Simulation summary

RuO₄ on the Si(100)-(2×1):Cl surface, one Cl on every dimer atom, not dissociated, surface concentration 0.85E14 cm-2 by rev-vdW-DF2//r²SCAN+rVV10 (remark: not checked against measurements; at best metastable, as a reacted form is lower in r2SCAN+rVV10; a bond of the surface opens) -> E_ads (negative for stable adsorption) -1.46 eV
gas-phase dissociative electron attachment e⁻ + Ni(CO)2(CNMe) → Ni(CO)(CNMe)⁻ + CO, CNMe: methyl isocyanide by B2GP-PLYP-D3(BJ)//ωB97X-D3(BJ) (remark: not checked against measurements; the double hybrid and the other functionals disagree; spin-contaminated) -> thermochemical threshold at 0 K 1.95 eV
perovskite-type SrTiO₃ in which barium replaces 1 of the strontium atoms in 4 formula units, (110) film at 0% biaxial strain, space group Pm, pseudocubic axes a ≤ b, single domain at 0 K and fixed strain by r²SCAN+rVV10 with PBEsol's Born charges and ε∞ (remark: this method missed its lab check; for one orientation of the dopants; seems to include a switch that may be irreversible; the cell is polar, so this may be a frozen ferroelectric's response; omits the quantum motion that keeps real SrTiO3 non-polar) -> relative permittivity normal to the film between −1 and +1 MV/cm 314, out-of-plane induced polarization at 1 MV/cm (stiffer sense) 8.41 μC cm⁻², energy density ∫E dP on charging to 1 MV/cm in the stiffer of the two out-of-plane directions 3.73 J/cm³
amorphous InGaZnO4 (cooled at 270 K/ps), O atom (bonded to 1 In, 1 Ga and 1 Zn; 2.57 Å from the defect) at an O vacancy holding one H (charge -1; as H on metal; the missing O was bonded to 2 In and 2 Zn; nearest metals Zn at 1.7 Å, Zn at 1.9 Å, In at 2.7 Å, In at 2.7 Å and Ga at 3.2 Å) by DFT-r2SCAN (remark: such values missed their lab check; a learned potential made the glass; metals trap two of the electrons, and in HSE06 such forms are almost never as stable as charge +1; includes a lasting rearrangement of the glass) -> ¹⁷O quadrupole coupling constant (C_Q) -3.35 MHz, electric field gradient asymmetry parameter 0.82
α-Al2O3 in R-3c, C on Al's site next to Cl on O's site, charge +2, atom: O with 1 C at 1.30 Å and 2 Al at 1.97 to 2.06 Å, 1.3 Å from the defect by HSE06 ΔSCF on r²SCAN geometries (remark: such values missed their lab check) -> ΔBE(O 1s) vs. defect-free bulk 3.15 eV
O-Mo(NtBu)2(NMe2)* on amorphous SiO₂ (4.1 OH nm⁻²) formed from (tBuN)2(NMe2)2Mo and O-H* by HNMe2 elimination, reaction Mo(NtBu)2(NMe2)* + H2 → MoH(NtBu)(NHtBu)(NMe2)*, simulation cell cross-section 1.45 nm² by ωB97M-V//r²SCAN+rVV10 (remark: not checked against measurements; one patch of a glass that a learned potential made; the slab has a lower form) -> Ea from the adsorbed state 1.69 eV, apparent activation energy relative to the separated reactants 1.60 eV, reaction energy to the adsorbed products relative to the separated reactants (annealed surface) 0.24 eV
aqueous-phase reaction between HF and Ge(OH)(GeH₃)₂(SiH₃) forming GeH₄ and GeF(OH)(GeH₃)(SiH₃), 1 molar in pure water, molecules treated as undissociated, explicit solvent omitted by PBE0-D3(BJ)/SMD//B3LYP-D4 (remark: checked against only a few measurements; the continuum hydrates HF too weakly) -> free energy of reaction ΔGr (T = 25 °C) -28.2 kJ/mol
non-crystalline In-Zn oxide of metal composition In:Zn = 1:1, O vacancy holding two H (charge +1; as two H on metals; the missing O was bonded to 2 In and 1 Zn; nearest metals Zn at 1.8 Å, In at 2.1 Å, In at 2.2 Å, In at 3.2 Å and In at 3.4 Å) by HSE06 on r²SCAN geometries (remark: not checked against measurements; a learned potential made the glass; the structure isn't a minimum in HSE06; this form is never the stable one in HSE06) -> rms EPR linewidth ΔB_rms (whole pattern, In, Ga and H hyperfine structure) 16.5 mT, standard deviation σ of the entire In, Ga and H hyperfine pattern in ESR after removing the nucleus with the largest contribution 10.9 mT, spin participation number divided by the number of atoms in the cell (N ≈ 160) 0.065
the aqueous conversion of [Pb(C2H4NO2)(H2O)3]⁺ (roughly square pyramidal, singlet, ligand bound by 1 amine N and 1 carboxyl O) to [Pb(C2H4NO2)(H2O)]⁺ (trigonal pyramidal, singlet, ligand bound by 1 amine N and 1 carboxyl O), balanced by liquid water; ligand, in any protonation state: glycinate by ωB97M-V/SMD//B3LYP-D4 with no outer waters (remark: not checked against measurements) -> ΔG⦵ at 25 °C -8.6 kJ/mol
boron segregated at the Rh(111)∥N-terminated wz-AlN(0001̄) coincidence interface, areal solute density 1/0.75 nm⁻², commensurate 4:3 surface cells, θ = 30°, ε(AlN) = -0.1%, -0.1% by DFT-PBEsol (remark: not checked against measurements; an idealized interface, with no sites tried inside the AlN) -> E_seg,min (from a bulk Rh interstitial site, negative if bound) -0.25 eV
perovskite-type SrTiO₃ in which barium replaces 1 of the strontium atoms in 4 formula units, (110) film clamped to the lattice of SrRuO3, space group Pm, pseudocubic axes a ≤ b, single domain at 0 K and fixed strain by DFT-PBEsol (remark: the same calculation in r2SCAN+rVV10 missed its lab check; functionals give different space groups; for one orientation of the dopants; seems to include a switch that may be irreversible; the cell is polar, so this may be a frozen ferroelectric's response; r2SCAN+rVV10 missed a lab check of how strain shifts anatase's soft mode; omits the quantum motion that keeps real SrTiO3 non-polar) -> induced out-of-plane polarisation at a field of 1 MV/cm, in the softer sense 53.48 μC cm⁻², electrostatic energy density stored at 1 MV/cm in the dielectrically softer direction along the film normal 2.73 J/cm³
individual N atom on an uncovered AlN(101̄0) substrate by r²SCAN+rVV10 -> distance to the closest Al atom at the transition state for the easiest surface hop 1.92 Å, hTS of the easiest hop (zero at the clean surface's outermost atom) 1.76 Å, Bader partial charge at the lowest-barrier hop's transition state -0.77 e, magnitude of the adatom's Hirshfeld magnetic moment (spin only) at the easiest hop's transition state 1.88 μ_B